First-principles data

Task: estimate the GGA-PBEsol result for the band of the torsion of OH bonded to Si (one mode per cell) at the reacting site before the step O-HfCl3* + MeOH → O-HfCl2(OMe)* + HCl (earlier: HfCl4 binds at O-H and loses Cl as HCl) on α-cristobalite SiO2(101) with 4.9 single silanols per nm² (1.6 nm² cell) (remark: not checked against measurements; rough, from few k-points).
Answer: infrared band strength per cell, summed over the two in-plane axes 110 km/mol